transition-state theory on optB88-vdW//r2SCAN+rVV10 gives the reaction O-H* + RuCp2 → O-Ru(C5H5)* + CpH (RuCp2 = bis(cyclopentadienyl)ruthenium) at a full inhibitor layer of bis(dimethylamino)dimethylsilane (bound by SiMe2(NMe2)2 + H* → SiC4H12N* + C2H7N; 0.7 per nm²) on methylated amorphous SiO2 with 2.8 Si-CH3/nm² and 1.4 OH/nm² (model of SiOCH) (10 Pa gas pressure, 1.45 nm² cell) (remark: not checked against measurements; one patch of a glass that a learned potential made; the slab may have a lower form; with estimated vibrations) a log10 of the net turnover frequency in s⁻¹ at 150 °C, neglecting competing reactions of -21.8, a log10 of the net turnover frequency in s⁻¹ at 250 °C, neglecting competing reactions of -16.8 and a log10 of the net turnover frequency in s⁻¹ at 350 °C, neglecting competing reactions of -13.4.